Calculated properties

Sc₄Se₃S₃ (#11) by r2SCAN+rVV10 → formation energy -2.0 eV per atom
chalcopyrite AgInSe₂ by HSE06+D3 → formation energy -0.5 eV per atom; vs measured: formation enthalpy -241.8 kJ/mol
Cu₂Al₂SeS₃ (#5) by DD-r2SCANH with spin-orbit coupling → excess of the least direct gap over the band gap by DD-r2SCANH 0.00 eV
(CS₂)(S₁₂) (#166) by r2SCAN+rVV10 → shear modulus 5 GPa, Young's modulus 14 GPa